DFT results

Task: estimate the TASK on r2SCAN geometries result for MgZnO$_{2}$:F (Pmc2₁, No. 26) with F substituting for 1.56% of the O (6.6×10²⁰ cm⁻³) (ordered alloy, periodic array of neutral dopants, site beside 2 Mg and 2 Zn, at the undoped r2SCAN lattice, site symmetry m, no spin-orbit coupling) (remark: not checked against measurements; another form is close in energy, and other methods may prefer it).
Answer: Fermi level above the conduction band edge (undoped host with as many electrons in jellium) 0.691 eV

Task: estimate the r2SCAN on HSE06 geometries result for a Sc dopant on a Hf site neighboring a F dopant on an O site in ferroelectric orthorhombic hafnia (defect charge -1, S = 1/2, O position (3 × Hf, d$_{avg}$ = 2.10 Å), ~C1 point symmetry) (remark: this charge is never the stable one; the electron may be partly the host's own).
Answer: net spin on all the F atoms 0.07 electrons, net spin on all the Hf atoms 0.61 electrons, net spin on all the O atoms 0.31 electrons and net spin on all the Sc atoms 0.01 electrons

Task: estimate the RPBE//r2SCAN+rVV10 result for the ligand transfer F* + HI → I* + HF, which hands I to a top Zn atom (originally bonded to 4 F and 1 O) on fluorinated (10$\bar{1}$0)-oriented wurtzite ZnO, fluorine areal density 11.9×10¹⁴ cm⁻² (1.34 nm² supercell) (remark: not checked against measurements; the surface is metastable, as it has a lower form).
Answer: energy of the most strongly bound state found (relative to the separated reactants) -0.53 eV and reaction energy (from the most strongly bound state found to the separated products) -0.01 eV

Q: What does DD-r2SCAN give for the C vacancy neighboring a Ga dopant on a Si site in 4H-silicon carbide (P6$_{3}$mc) (lowest-energy configuration for each charge state) (remark: not checked against measurements)?
A: The lowest principal value of the elastic dipole (positive if it expands the crystal) (charge -1, Fermi level at the valence band top) is -7.4 eV, the middle principal value of the elastic dipole (positive if it expands the crystal) (charge -1, Fermi level at the valence band top) is -3.2 eV and the highest principal value of the elastic dipole (positive if it expands the crystal) (charge -1, Fermi level at the valence band top) is 17.4 eV.